## Y₂GaSn (P2₁/m, #11), (012) slab
GGA-PBEsol results
WF: 3.8 eV

## Sc₂CoIr₅B₂ (P4/mbm, #127), (110) slab, nonmagnetic calculation
r2SCAN meta-GGA results
WF: 4.5 eV